Simulation summary

Calculations on PtIr₂W in Ama2 with DFT (r2SCAN) yield an imaginary dielectric function ε2 (interband only) at 3 eV of 34 and an imaginary dielectric function ε2 (interband only) at 5 eV of 12.